Simulation summary

formula & symmetry & functional & lowest optical-branch frequency at the BZ center (negative for an imaginary mode) [1/cm] \\
\hline
HfTiSiGe & P2$_{1}$/m & GGA-PBEsol & 109.8 \\